First-principles data

compound & space group & case & method & remark & result \\
\hline
Ti$_4$Fe$_2$IrRh & P4/mmm, no. 123 & - & DFT-PBEsol & - & unit-cell parameter a 4.258 Å; c-axis length 6.004 Å; mass per unit volume 9.125 g/cm3; average nearest-neighbor distance 2.604 Å \\
Pd$_2$Bi & Cmc2$_1$, no. 36 & lattice parameters set to Pd$_2$Sb values & DFT-PBEsol & - & θ$_D$^el 226.6 K \\
SrHfPb$_2$O$_6$ & F$\bar{4}$3m, no. 216 & - & hybrid DFT (HSE06) & - & ΔH$_f$ -2.15 eV atom⁻¹ \\
Li$_2$HgSnS$_2$Te$_2$ & Fmm2, no. 42 & - & DFT-PBEsol & doubtful: it relaxed to a cell whose proportions differ from the given one's by over 8% & electron band mass 0.21 m_0 \\
Sc$_4$IrAg$_2$Zn & R$\bar{3}$m, no. 166 & pressure: 8 GPa & r²SCAN+SOC & - & theoretical bandgap energy 0.00 eV \\
Bi4S3Te3 & Cm & +1.5% biaxial strain in the (0001) plane & r²SCAN+D3(BJ) & - & unit-cell parameter a 7.375 Å; unit cell dimension b 4.258 Å; c-axis length 19.65 Å; mass per unit volume 7.132 g/cm3; average nearest-neighbor distance 2.968 Å; min. Te–1NN distance 3.024 Å \\
HfTa2Se4 & C2/m & - & DFT-PBEsol & - & cell volume per atom 19.9 Å³ per atom \\
RuPt6Ni & P4/mmm & - & DFT (LDA) & - & magnetic moment per atom 0.06 μ_B/atom \\
Nb5Se4 & I4/m & - & TM & - & near-Fermi-level density of states (DOS, window half-width ≈ 0.2 eV) 0.547 states/eV per atom \\
RuGe4 & P3121 & - & DFT-PBEsol & - & compression modulus 113 GPa \\
CuAgCdGeSe$_2$Te$_2$ & P1, no. 1 & - & r²SCAN0 & - & theoretical bandgap energy 1.46 eV \\
RuCo & Pmma, no. 51 & - & DFT-PBEsol & without LO-TO splitting & maximum zone-center phonon frequency (no LO-TO splitting) 279 cm^-1 \\
Li3AgH4Se4 & P2 & - & DFT-PBEsol & - & reciprocal of the direction-averaged inverse hole effective mass 0.648 m_0; G$_{VRH}$ 5.50 GPa; Hill-averaged Young's modulus 15.09 GPa; ν$_{VRH}$ 0.371; polycrystalline longitudinal elastic wave velocity v$_l$ 2.776 km s⁻¹ \\
C8H6Cl4 & P-1 & on the lattice of C8H6Br4 & HSE06+D3(BJ) & - & theoretical bandgap energy 4.39 eV \\
CdHgZn$_2$Te$_4$ & Amm2, no. 38 & Cm ordered phase, 46% dissimilar pairs & MACE-MPA-0+D3(BJ) (machine-learned potential) & - & compression modulus 46 GPa \\
Sn$_6$Ge$_5$Si$_5$ & P3m1, no. 156 & - & GFN1-xTB (tight binding) & - & compression modulus 62 GPa \\
Ni$_2$CuTi$_5$ & Imm2, no. 44 & lattice parameters set to Ni$_2$CuAl$_5$ values & DFT-PBEsol & - & compression modulus 185 GPa \\
LaY$_2$O$_4$ & Cmcm, no. 63 & lattice parameters set to LaSc$_2$O$_4$ values & DFT-PBEsol & - & θ$_D$^el 496.1 K \\
CdZnSeTe & Cc & - & PET-OMAD-S (machine-learned potential) & - & cell volume per atom 27.9 Å³ per atom \\
Hf3Rh5 & Pbam & - & DFT-PBEsol & - & near-Fermi-level density of states (DOS, window half-width ≈ 0.4 eV) 0.463 states/eV per atom; G$_{VRH}$ 73.99 GPa; Hill-averaged Young's modulus 199.1 GPa; ν$_{VRH}$ 0.345; polycrystalline longitudinal elastic wave velocity v$_l$ 4.773 km s⁻¹; speed of sound (shear waves, polycrystal) 2.319 km s⁻¹ \\
SrPtPb & P2$_1$3, no. 198 & biaxially strained by +3% in the (001) plane & DFT (LDA) & - & theoretical bandgap energy 0.00 eV \\
GdSb$_2$ & P4/nmm, no. 129 & - & PET-OMat-S (machine-learned potential) & - & ΔH$_f$ -0.68 eV atom⁻¹ \\
Ba$_2$CuNi$_3$P$_8$ & P$\bar{4}$m2, no. 115 & -3.6% axial strain in the [110] direction & DFT (r2SCAN) & - & unit-cell parameter a 6.465 Å; c-axis length 5.891 Å; mass per unit volume 5.145 g/cm3; average nearest-neighbor distance 2.359 Å; min. Cu–1NN distance 2.281 Å; maximum first-shell Cu–neighbour separation r$_{max}$ 2.281 Å \\
InSe & I4/mmm, no. 139 & biaxially strained by -0.5% in the (001) plane & DFT (r2SCAN) & - & lattice strain perpendicular to the (001) planes 0.294 % \\
Al$_2$CO & R$\bar{3}$m, no. 166 & - & MACE-MPA-0 (machine-learned potential) & without LO-TO splitting & maximum zone-center phonon frequency (no LO-TO splitting) 673 cm^-1 \\
C6H4S4 & P-1 & - & PBEsol+D3(BJ) & - & theoretical bandgap energy 1.55 eV \\
Ti$_3$Co$_2$Cu & P$\bar{3}$m1, no. 164 & - & SCAN+rVV10 & - & magnetic moment per atom 0.17 μ_B/atom \\
Cr$_5$Mn & Cmmm, no. 65 & - & PET-OMat-S (machine-learned potential) & - & softest optical mode frequency at q = 0 (negative if unstable) 115.3 cm^-1 \\
Na$_3$AlF$_6$ & I4/mmm, no. 139 & pressure: 10 GPa & DFT (LDA) & doubtful & reciprocal of the direction-averaged inverse hole effective mass 4.308 m_0 \\
Mn$_2$GeBr$_6$ & P$\bar{3}$1m, no. 162 & - & rev-vdW-DF2 & - & ΔH$_f$ -0.91 eV atom⁻¹ \\
Al1 In1 O6 W1 & P-31c & - & hybrid DFT (HSE06) & - & theoretical bandgap energy 4.01 eV \\
Co4Cu3 & I4/mmm & on the lattice of Co4Pt3 & DFT (r2SCAN) & - & compression modulus 82 GPa \\